Q: What does rev-vdW-DF2 give for an atomically thin sheet of Sn₂Ge₂S₄TeSe₃ (remark: doubtful: it includes the strain energy of another functional's geometry)?
A: The heat of formation is -0.18 eV atom⁻¹.

Task: estimate the r2SCAN result for Hf₂NbZr₃C₃N₃ [#157] (remark: doubtful: it includes the strain energy of another functional's geometry).
Answer: heat of formation -1.33 eV atom⁻¹

Task: estimate the PBEsol result for SrCaMg₄ intermetallic [#186].
Answer: heat of formation -0.11 eV atom⁻¹

Q: What does PBE give for Fe2PtPd [Pmmm] (remark: doubtful: it includes the strain energy of another functional's geometry)?
A: The heat of formation is -0.15 eV atom⁻¹.